| crystal | symmetry | system | method | remark | net magnetic moment μ [μ_B/atom] | experiment |
|---|---|---|---|---|---|---|
| Co₂YP₂ | #139 | ε_biax = -2.4% in the (100) plane, all other strains zero | AM05 | - | 0.2 | - |
| Pt₈NiFe | #10 | - | HSE | - | 0.8 | - |
| MnNi2Zn4 | R-3m | - | r²SCAN | - | 0.6 | - |
| Co₈RhNi | #83 | - | HSE03 | - | 1.8 | - |
| ZnCo₂Cr | #225 | - | GGA-PBEsol | - | 0.5 | - |
| ilmenite-type cobalt titanate | - | - | HSE | - | 0.6 | - |
| FeAgO4 | I-4 | - | optB86b-vdW | - | 0.2 | - |
| AlAgCo₂ | #156 | - | HSE | - | 1.0 | - |
| Co₅Si | #38 | - | GGA-PBEsol | doubtful: it relaxed to a cell whose proportions differ from the given one's by over 8% | 1.0 | - |
| V₂CoS₆ | #12 | in the MnV₂S₆ lattice | HSE06+D3(BJ) | - | 0.2 | - |
| iron monoboride (FeB) | #63 | shear strain of +6.75% between the [100] and [001] directions | GGA-PBEsol | - | 0.6 | unstrained FeB (FeB type, Pnma): saturation moment per atom 0.56 μB (bulk magnetic measurements) |
| FeNb₅ | #123 | ε_biax = +1.6% in the (001) plane, all other strains zero | TASK | - | 0.1 | - |